- Cl1 Rb1 [Cmmm, no. 65], Se atom occupying a Cl lattice site (Se_Cl), 1-in-16 doping, with -1.2% equibiaxial strain parallel to (110): PBEsol+D3(BJ) calculated maximum bandgap in the neighbourhood of the Fermi energy 3.648 eV, calculated energy gap between occupied and unoccupied states 0.187 eV [experimental value: undoped Cl1 Rb1 (NaCl type, Fm-3m): band gap = 8.2 eV]